bare CoSi2(111), ending in a Si-Co-Si trilayer, ordered monolayer of the amine C10H6F17N (R-NH2 → RNH2*, R = 1H,1H,2H,2H-perfluorodecyl), 3.28 molecules per square nanometre, with 2 in the computational cell by rev-vdW-DF2 (remark: this kind of calculation missed its lab check; such changes were mostly too negative) -> change in work function on coating -1.83 eV
amorphous ternary oxide containing gallium and zinc in a mole ratio of 1 to 5, O atom (bonded to 1 Ga and 2 Zn; 2.71 Å from the defect) at an O vacancy with one H 2.3 Å away (charge -1; as H on metal; the missing O was bonded to 2 Ga and 1 Zn; the metals nearest to the vacant site are Ga at 1.6 Å, Ga at 1.8 Å, Zn at 2.5 Å, Zn at 2.9 Å and Zn at 3.3 Å) by LAK on r²SCAN geometries (remark: such values missed their lab check; a learned potential made the glass; metals trap two of the electrons, and in HSE06 such forms are almost never as stable as charge +1) -> quadrupole coupling C_Q of ¹⁷O 5.09 MHz
the first transition state in the aqueous cleavage of the Ga-O bond of Ga(OH)2(H2O)-OGa(OH)2(H2O) (a cluster model of Ga2O3) by F⁻, 3 further explicit waters, etchant at 1 mol/L, a path on which the metal first binds the new group; at this point: Ga-F forms by ωB97M-V/SMD//B3LYP-D4 -> Ga-O Wiberg bond order (bond to the leaving group) 0.46
orthorhombic hafnia (HfO2) (space group Pca2_1), Ti(Hf) center, charge -2, spin 1, about C1 symmetry, nucleus: Ti with 7 O at 2.15 to 2.40 Å, part of the defect and with the most spin by DD-PBE0 on HSE06 geometries (remark: transition-metal guests' couplings missed their lab check; much of the isotropic part may be the PAW potential's error; the electron may be partly the host's own; the orbital term is left out, and may be large) -> isotropic ⁴⁷Ti hyperfine coupling a 40.5 MHz
cubic tungsten (W) (space group Im-3m), freestanding 1.12-nm-thick (110)-oriented thin film, slab of 5 atomic layers, ordered Cl adlayer (7 atoms/nm²) on the top surface by RPBE on rescaled r²SCAN geometries (remark: not checked against measurements; the adsorbed atoms are so close that they probably repel and overlap) -> adsorption energy per Cl atom (against ½ Cl2, negative if bound, without zero-point energy) -2.16 eV
β-Ga2O3 (space group C2/m), Mg on Ga's site next to Zn on Ga's site, charge -1, spin 1/2, on the Ga site with 4 O at a mean 1.84 Å and the Ga site with 6 O at a mean 2.00 Å, about C1 symmetry, nucleus: Ga with 6 O at 1.94 to 2.10 Å, 3.4 Å from the atom with the most spin by HSE -> quadrupole coupling eQVzz/h of ⁶⁹Ga -13.4 MHz, field-gradient asymmetry η 0.36, net spin on the atom (in its Voronoi cell) -0.001 electrons, net s spin on the atom (in its PAW sphere) -0.001 electrons, net p spin on the atom (in its PAW sphere) -0.001 electrons
amorphous In-Ga-Zn-O (In:Ga:Zn = 5:1:6), Zn atom (bonded to 4 O; 2.76 Å from the defect) at interstitial H (charge -1; as a hydroxyl; nearest metals Zn at 2.3 Å, Zn at 2.4 Å, Zn at 2.5 Å, In at 2.5 Å and Zn at 2.8 Å) by r²SCAN (remark: such values missed their lab check; a learned potential made the glass; it may ionize in a larger cell; metals trap two of the electrons, and in HSE06 such forms are almost never as stable as charge +1) -> quadrupole coupling C_Q of ⁶⁷Zn -14.7 MHz, field-gradient asymmetry η 0.47
transition state of the gas-phase ligand exchange Ni(CH2CHCH2)Cp + SiF4 → NiCpF + SiF3CH2CHCH2, triplet PES, step 1/2 by ωB97X-D3(BJ) -> Si-C distance (bond that the reaction forms) 2.46 Å, Si-C Mayer bond order (bond that the reaction forms) 0.42
BaTiO3 perovskite, 4 Ba replaced by K and 4 Ti replaced by Ta, 8 formula units, single SQS, fully relaxed, space group Cc, pseudocubic a ≤ b ≤ c by DFT-LDA (remark: the same calculation in PBEsol on the r2SCAN+rVV10 structure missed its lab check) -> optical permittivity along a 5.76, optical permittivity along b 5.65, optical permittivity along c 5.65
amorphous ternary oxide containing gallium and zinc in a mole ratio of 2 to 1, O atom (neighbours Ga at 1.83 Å (which has 4 O), Zn at 1.87 Å (3 O), Ga at 1.87 Å (5 O); 2.49 Å from the defect) at interstitial H (charge -1; as H on metal; nearest metals Ga at 1.6 Å, Zn at 1.9 Å, Ga at 3.0 Å, Ga at 3.3 Å and Ga at 3.6 Å) by r²SCAN (remark: such values missed their lab check; a learned potential made the glass; usually not the lowest form at this charge; includes a lasting rearrangement of the glass) -> quadrupole coupling C_Q of ¹⁷O 4.26 MHz, field-gradient asymmetry η 0.29
Ni(CH2CHCH)Cp adsorbed on Al-terminated Ni2Al3(10-11) by rev-vdW-DF2 (remark: some starts fell apart, so it may be short-lived) -> net Bader charge on the adsorbate -3.19 e, work function change on adsorption (one adsorbate per 1.21 nm²) 0.09 eV, highest harmonic wavenumber of the adsorbate 3132 cm-1
the second intermediate in the aqueous cleavage of the Si-N bond of Si(NH2)3-NH2 (a cluster model of silicon nitride) by acid hydrolysis with H3O⁺, 4 further explicit waters, etchant at 1 mol/L, associative path; at this point: adduct by B3LYP-D4/C-PCM -> Si-N distance (bond to the leaving group) 1.725 Å, Si-O distance (new bond) 1.785 Å, angle between the new bond and the bond to the leaving group 94 degrees
elementary step HI_ad → H_ad + I_ad on the Ru(0001) surface in the presence of 9.8 coadsorbed CO per nm², supercell area of 1.02 nm² by RPBE//rev-vdW-DF2 (remark: the clean surface's value is doubtful; the saddle is mainly another motion than the bond's breaking) -> energy of the transition state less that on the clean surface, both relative to the gas 0.79 eV
amorphous ternary oxide containing gallium and zinc in a mole ratio of 1 to 1, H atom (neighbours Ga at 1.56 Å (which has 3 O); nearest O at 2.40 and 2.72 Å) at an O vacancy with one H 3.2 Å away (charge 0; as H on metal; the missing O was bonded to 2 Ga and 1 Zn; the metals nearest to the vacant site are Ga at 1.6 Å, Zn at 1.7 Å, Zn at 2.6 Å, Ga at 3.1 Å and Ga at 3.2 Å) by LAK on r²SCAN geometries (remark: not checked against measurements; a learned potential made the glass; this form is never the stable one in HSE06) -> isotropic ¹H hyperfine coupling 56.6 MHz, principal ¹H hyperfine value (smallest in size) 54.1 MHz, principal ¹H hyperfine value (middle in size) 54.7 MHz, principal ¹H hyperfine value (largest in size) 61.0 MHz
otherwise H-saturated Si(110) surface, band of the umbrella of GeH3 bonded to Ge (one mode per cell) at the reacting site after the step Ge2H6(g) → Ge2H5* + H* (at two bonded surface atoms (bare Si and bare Si)), 1.3 nm² surface cell by rev-vdW-DF2 (remark: not checked against measurements; the product may have lower forms) -> infrared intensity (per cell, field normal to the surface) 48 km/mol
monoclinic ZrO2(-111) hydroxylated to 4.5 bridged OH groups/nm², Si atom (bonded to C and 2 Cl, and to 2 O of the surface) of intact adsorbed Si(nPr)Cl3, adsorption density 0.75 nm⁻² by PBEsol ΔSCF on r²SCAN+rVV10 geometries (remark: its lab check passed, but had no case like this; partly dissociated, with a bond stretched by over 18%; at best metastable, as a reacted form is lower; a bond of the surface opens) -> core-level Si 2p3/2 binding energy (from the vacuum level of the adsorbate-free surface, calibrated to one measured line) 106.87 eV